First-principles data

HSE06 run on β-silicon nitride, N monovacancy (V(N)), charge +2, spin 1/2, on the N site with 3 Si at a mean 1.73 Å, about Cs symmetry (remark: this charge is never the stable one) finished: sum of N atomic spin populations = 0.35 electrons, sum of Si atomic spin populations = 0.65 electrons
DD-PBE0 on HSE06 geometries run on sinoite (disilicon dinitride oxide), vacancy–O complex (V(Si)–O(N)), charge -2, spin 1/2, about C1 symmetry finished: sum of N atomic spin populations = 0.96 electrons, sum of O atomic spin populations = 0.01 electrons, sum of Si atomic spin populations = 0.03 electrons